We ran DFT-r2SCAN on monoclinic As<sub>2</sub>FeRuV<sub>2</sub> [P2<sub>1</sub>/m, #11] (no spin) and found that its formation energy is -0.27 eV per atom.
When the (211) surface of MnCo8 [I4/mmm] is calculated with DFT-r2SCAN, the surface energy is 2.58 J/m².